{"compound": "Ga2NiDy(021) slab", "space_group": "Cmcm", "system": "spin-unpolarized", "method": "DFT-r2SCAN", "γ_surf [J/m²]": 1.46}